Simulation summary

Within DFT (r2SCAN), Al₃Co₂W₃ [#189] (+1.2% biaxial strain parallel to (112̄0)) is found to have a strain normal to the (11-20) plane of -1.396 %.
Within DFT (r2SCAN), Al₂TiLa₃O₉ [#164] (+1.5% biaxial strain parallel to (112̄0)) is found to have a strain normal to the (11-20) plane of -1.571 %.
Within hybrid DFT (HSE06), SrHOCl [P63mc] (+0.75% biaxial strain in the (11-20) plane) is found to have a strain normal to the (11-20) plane of -0.557 %.